Within MACE-MPA-0 (machine-learned potential), Ba2Pd2Ag [C2/c] is found to have an atomic volume of 27.8 Å³/atom. Within GGA-PBEsol, YTaN2 [P6_3/mmc] is found to have an atomic volume of 11.8 Å³/atom. Within rVV10, SiClF3 [Cmc21] (at 3 GPa) is found to have an atomic volume of 14.9 Å³/atom. Within SevenNet-l3i5 (machine-learned potential), Pt8Pb [I4/mmm] is found to have an atomic volume of 16.6 Å³/atom.